We ran HSE06 on Ni2AgZn in Fm-3m (at 16 GPa) (remark: doubtful) and found that its mean Fermi velocity is 10.46 10⁵ m/s.